{"compound": "La2CuFeO6 (lanthanum copper iron oxide)", "space_group": "#14", "method": "r²SCAN+U", "E_form [eV atom⁻¹]": -2.60}
{"compound": "Ca2ScRh5B2 (calcium scandium rhodium boride)", "space_group": "#127", "method": "r2SCAN", "plasma frequency ω_p [eV]": 3.96, "RMS Fermi velocity [×10⁵ m/s]": 4.97, "ρ_0λ product [×10⁻¹⁶ Ω m²]": 16.7, "ħω_p,min [eV]": 3.89, "Drude plasma energy (maximum over directions) [eV]": 4.11, "resistivity–mean free path product along the best axis [×10⁻¹⁶ Ω m²]": 14.0}